Simulation summary

| Crystal | Symmetry | Case | Method | Remark | Calculated energy band gap [eV] | measured |
|---|---|---|---|---|---|---|
| RhSeI | P21/m | - | LDA | doubtful: it relaxed to a cell whose proportions differ from the given one's by over 8% | 0.48 | - |
| (100) Ti3C surface | Immm | 9.1 Å thick | HSE06 | - | 0.00 | - |
| PuRh3 | Pm-3m | (111) surface, 11.4 Å film | PBEsol | - | 0.00 | bulk PuRh3 (AuCu3 type, Pm-3m): band gap = 0 eV (metallic, no gap) |
| Al4CuNi2 | R-3m | - | rev-vdW-DF2 | - | 0.00 | - |
| (010) Zn3Mg2S4Se surface | Cm | 7.8 Å thick | HSE06 | - | 3.75 | - |
| (001) Cs5HBr4 surface | I4/mmm | 17.6 Å thick | HISS+SOC | - | 3.90 | - |
| (001) NaCl-type PuSb surface | - | 6.2 Å thick | PBEsol+SOC | - | 0.00 | - |
| WTa4 | - | (100) slab, approx. thickness: 7 Å, orientation: {210} (parent cubic basis), substitution: Mo for outermost Ta | HSE06 | - | 0.00 | - |
| SrCa2Te3 | Immm | - | HSE12+SOC | - | 2.32 | - |
| (100) Cu5Au2Pd4 surface | C2/m | 12.8 Å thick | r2SCAN | - | 0.00 | - |
| CaMgIn | Pnma | (001) surface, 13.1 Å film | AM05 | - | 0.00 | - |
| IrSn4 | - | (100) film, about 13 Å thick, with Pb for the outermost Sn | r2SCAN | - | 0.00 | - |
| Ni2H | P-3m1 | (10-10) surface, 10.9 Å film | r2SCAN | - | 0.00 | - |
| C16N8H48BrCl3 | P1 | - | HSE06 | - | 6.40 | - |
| (010) SrHOBr surface | C2/m | 8.5 Å thick | HSE06 | - | 5.40 | - |
| Zr4AsSeS4 | Cm | - | PBEsol | - | 0.00 | - |
| B8 MgTe | - | - | PBEsol | - | 0.84 | MgTe (phase not stated): band gap = 3.49 eV |
| (11-20) GaTi6C surface | R-3 | 11.6 Å thick | PBEsol | - | 0.00 | - |
| (110) CuNiLaCa surface | Amm2 | 4.3 Å thick | HSE06 | - | 0.00 | - |
| Cs2In2As2O | C2/m | (010) surface, 8.7 Å film | HSEsol | - | 1.45 | - |
| AgCuCeK2S4 | Cm | - | HSE12s | - | 1.55 | - |
| B11 TiAu | P4/nmm | (100) surface, 8.3 Å film | HSE06 | - | 0.00 | - |
| (10-10) NbTa2 surface | P-3m1 | 4.0 Å thick | r2SCAN | - | 0.00 | - |
| VW8 | I4/mmm | - | HSEsol | - | 0.00 | - |